DFT results

formula  symmetry  system  theory  remark  result
Ta2O5  No. 65  Fe_Ta, 1 in 8  DFT-r2SCAN  -  net spin magnetic moment per cell 3 μB; largest on-site spin moment 2.170 μB
AgAuMg2  No. 225  (110) surface, 18.5 Å film  HISS  -  electron work function 4.17 eV
Al3GaBAs5  No. 160  -  r2SCAN+D4  -  formation energy from the elements -0.35 eV atom⁻¹
Ga5Ge  No. 65  (010) surface, 6.0 Å film  DFT (LDA)  doubtful: it includes the strain energy of another functional's geometry  E_surf 0.82 J m-2
ordered Mg0.5Cd0.5Se  No. 115  Bi_Se, 1 in 16  DD-RSH-CAM  -  calculated E_LUMO − E_HOMO 1.398 eV; net spin magnetic moment per cell 1 μB; largest on-site spin moment 0.321 μB
In2Ga3AlSb6  P-4m2  Si substituting for Sb (site 1 of 3), 1 in 12  DFT-PBEsol  -  ΔE_sub 0.92 eV
Al2Cu4TiSc  No. 141  (110) surface, 8.6 Å film  DFT-HSE06  -  calculated VBM–CBM gap 0.00 eV
Zn2HgS3  No. 44  (100) surface, 7.8 Å film  DFT (LDA)  -  electron affinity 4.60 eV